Calculated properties

Compound, Method, Remark, "Formation energy (against CH4(g), NH3(g) and H2(g)) [eV]"
CH2CCHNCH adsorbed on Al/Cu-terminated θ-CuAl2(101), optB88-vdW//rev-vdW-DF2, the same calculation in rev-vdW-DF2 missed its lab check, 5.48